Computed values

compound & space group & case & theory & remark & result \\
\hline
Fe$_3$Pd$_8$ & C2/m & neutral vacant Pd site, 4i site at (0.45, 0, 0.18), Pd-rich conditions & r2SCAN & - & E$_f$ (unrelaxed) 1.45 eV; change in net magnetisation -0.1 Bohr magnetons \\
BaCuSeTe$_2$Y & Cmcm & Fe dopant on a Cu site & r2SCAN+rVV10 with HSE06 band edges & - & zero-phonon transition energy for hole capture by the q = 0 defect 0.73 eV; structural relaxation energy after a defect of charge 0 captures a hole 0.29 eV; average vibrational quantum for hole capture by a center of charge 0 18 meV; lower limit on the Huang–Rhys factor for hole capture by a center of charge 0 16.6; classical barrier for nonradiative hole capture in charge state 0 0.16 eV; E$_{em}$ (radiative h⁺ capture, initial charge 0) 0.44 eV \\
F$_5$OSn$_2$ & C2/m & (100)-oriented surface, top layer F, then F and F & r2SCAN & - & surface energy γ 0.4 J m-2 \\
Ba3Sn2 & P43212 & (001) surface, ending in Ba over Sn & r2SCAN & - & surface energy γ 0.6 J m-2 \\
zinc-blende gallium arsenide & F$\bar{4}$3m & Cu dopant on a Ga site neighboring H in an interstitial position & HSE06 & - & pairing energy for Fermi energy at the valence band edge (energy cost of separating the pair) 0.86 eV; pairing energy for Fermi energy at mid-gap (energy cost of separating the pair) 1.38 eV; pairing energy for Fermi energy at the conduction band edge (energy cost of separating the pair) 0.50 eV; pairing energy for neutral pair from neutral constituents (energy cost of separating the pair) 2.21 eV \\
F$_8$O$_2$SbTc & P2$_1$/c & (001)-oriented surface, top layer half a layer of F, then half a layer of F, O, F and TcF$_2$ & r2SCAN+rVV10 & - & direction-averaged surface stress (tensile positive) 0.1 N/m \\
GeMg$_2$N$_4$Sn & Pmn2$_1$ & Sn-on-Ge antisite, chemical potentials set by the host's decomposition products & r2SCAN with HSE06 band edges & - & midgap formation energy 0.12 eV \\
HZO & Pc & La dopant on a Hf site neighboring a La dopant on a Zr site, ordered alloy & PBE0 & the host may rearrange around La_Hf–La_Zr(+2); the host may rearrange around La_Hf(+1); the host may rearrange around La_Zr(+1) & pairing energy for La$_{\mathrm{Hf}}^{•}$ + La$_{\mathrm{Zr}}^{•}$ ⇌ (La$_{\mathrm{Hf}}$-La$_{\mathrm{Zr}}$)$^{••}$ (energy cost of separating the pair) 0.83 eV \\
Y3Si & Pnma & (001) surface, ending in 2 Y over Y & r2SCAN & - & surface energy γ 1.2 J m-2 \\
MgSe2O5 & Pbcn & interstitial H, in the growth that favours it most & r2SCAN with HSE06 band edges & - & defect formation energy at the valence band maximum (q = +1) -0.89 eV; defect formation energy at the valence band maximum (q = 0) 1.40 eV; defect formation energy at the valence band maximum (q = -1) 4.53 eV \\
ScGe & Cmcm & Ge and Sc on each other's sites, charge: 0 & r2SCAN & - & energy required to interchange two atoms on nearby lattice sites 4.69 eV \\
Ca$_6$O$_8$Sn & Fm$\bar{3}$m & neutral vacant O site, in the oxygen-rich limit, 24e position at fractional coordinates 0.22, 0, 0 & r2SCAN & - & E$_f$ 5.3 eV \\
double perovskite InNbO$_6$Sr$_2$ & P2$_1$/c & vacant O site, site 4e, (x, y, z) = (0.26, 0.73, 0.46), μ limit with the lowest defect E$_{form}$ & r2SCAN with HSE06 band edges & - & defect formation energy at the valence band maximum (q = +2) -4.56 eV; defect formation energy at the valence band maximum (q = +1) -1.38 eV; defect formation energy at the valence band maximum (q = 0) 1.81 eV; defect formation energy at the valence band maximum (q = -1) 6.31 eV; defect formation energy at the valence band maximum (q = -2) 11.55 eV \\
CaTa4O11 & P6322 & neutral O vacancy, site 4f at 1/3 2/3 0.03, O-rich & r2SCAN & - & E$_f$ 5.1 eV \\
monoclinic hafnium oxide & P2$_1$/c & Sr dopant on a Hf site neighboring an Y dopant on a Hf site & HSE06 & - & metastable charge-state transition level (2−/3−) referenced to the VBM 1.17 eV; metastable charge-state transition level (2−/3−) under the CBM 4.52 eV \\
SrCu2O2 & I41/amd & (100) surface, ending in half a plane of Cu over SrCuO2, from the bulk band edges & HSE06 & - & CBM depth below vacuum 1.2 eV \\
Li$_2$NbO$_6$Ta & R3 & Ta-on-Nb antisite & HSE06 & - & charge-state transition level (4+/0) referenced to the VBM 0.92 eV; charge-state transition level (4+/0) under the CBM 4.23 eV \\
BaFGaO$_4$Sr$_2$ & I4/mcm & - & r2SCAN & - & mean atomic volume 15 A^3/atom \\
BaO$_7$Si$_2$Zn$_2$ & Cmcm & (110)-oriented surface, top layer 2 O, then Si, from the bulk band edges & r2SCAN & - & CBM depth below vacuum 3.1 eV \\
Ca$_2$O$_4$V & Pbam & (111)-oriented surface, top layer 2 O, then CaO, from the bulk band edges & r2SCAN+U & - & CBM depth below vacuum 2.3 eV \\
fergusonite lutetium tantalate & C2/c & F dopant on an O site, Wyckoff site 8f, x = 0.16, y = 0.29, z = 0.66, optimal growth conditions for forming this defect & r2SCAN with HSE06 band edges & - & midgap formation energy -0.59 eV \\
actinium chloride & P6$_3$/m & Li in an interstitial position & r2SCAN+rVV10 with HSE06 band edges & further charges may be stable & charge-state transition level (1+/0) referenced to the VBM 5.82 eV; charge-state transition level (1+/0) under the CBM 0.55 eV \\
La2Rh2Ga & Cmce & (110) surface, ending in half a plane of Ga over LaRh & r2SCAN & - & surface relaxation Δz of the outer Ga atoms (relative to the slab center, outward positive) -0.25 Å \\
Bi$_2$Cu$_2$O$_2$SeTe & P4mm & (101)-oriented surface, top layer Bi, then Cu, from the bulk band edges & r2SCAN & - & ionization potential 3.7 eV \\
Nb$_2$NiP & P2$_1$/m & (10$\bar{1}$)-oriented surface, top layer Ni, then Nb & r2SCAN & - & direction-averaged surface stress (tensile positive) 2.4 N/m \\
Ca13Rh2 & P-1 & (10-3) surface, ending in Ca13Rh2 over Ca13Rh2 & r2SCAN & - & E$_{vac}$ − E$_F$ 2.9 eV \\
cesium europium bromide & Pnma & (001)-oriented surface, top layer 2 Br, then Br & r2SCAN+rVV10 & - & surface relaxation Δz of the outer Br atoms (relative to the slab center, outward positive) -0.10 Å \\
Ba$_3$CaSi$_2$ & Ibam & Ca interstitial, at the chemical potential limit most favorable to the defect & r2SCAN with HSE06 band edges & further charges may be stable & defect formation energy at the valence band maximum (q = +2) 0.40 eV; defect formation energy at the valence band maximum (q = +1) 0.73 eV; defect formation energy at the valence band maximum (q = 0) 1.07 eV \\
diamond-cubic germanium & - & substitutional P neighboring substitutional Si & HSE06 & - & pairing energy for Fermi energy at the valence band edge (energy cost of separating the pair) 0.01 eV; pairing energy for Fermi energy at mid-gap (energy cost of separating the pair) 0.01 eV; pairing energy for Fermi energy at the conduction band edge (energy cost of separating the pair) 0.01 eV; pairing energy for neutral pair from neutral constituents (energy cost of separating the pair) 0.01 eV \\
Be$_2$Se$_3$Zn & Cc & vacant Se site, position 4a, x/a = 0.14, y/b = 0.1, z/c = 0.39 & DD-RSH-CAM & further charges may be stable & charge-state transition level (2+/0) referenced to the VBM 1.69 eV; charge-state transition level (2+/0) under the CBM 2.29 eV; charge-state transition level (0/2−) referenced to the VBM 3.37 eV; charge-state transition level (0/2−) under the CBM 0.61 eV \\
Al$_4$Ba$_7$Sb$_9$ & Pmmn & (110)-oriented surface, top layer half a layer of Sb, then Ba & r2SCAN+rVV10 & - & E$_{vac}$ − E$_F$ 4.1 eV \\
CdCu$_2$S$_2$Se$_2$Si & C2 & Sm dopant on a Cd site, at the chemical potential limit most favorable to the defect & r2SCAN with HSE06 band edges & - & defect formation energy at the valence band maximum (q = +1) 0.48 eV; defect formation energy at the valence band maximum (q = 0) 2.32 eV; defect formation energy at the valence band maximum (q = -1) 4.37 eV \\